Calculations on HfTa2C2 (P63mc) (spin-unpolarized) with r2SCAN meta-GGA yield a V/N of 13.3 Å^3/atom.
Calculations on Cr2Be3Si (P4332) (spin-unpolarized) with r2SCAN meta-GGA yield a shear modulus of 165 GPa and a Young's modulus of 390 GPa.